TaVCSi (P-3m1, trigonal) was studied in GGA-PBEsol (remark: without LO-TO splitting), where its maximum zone-center phonon frequency (no LO-TO splitting) equals 683 cm^-1.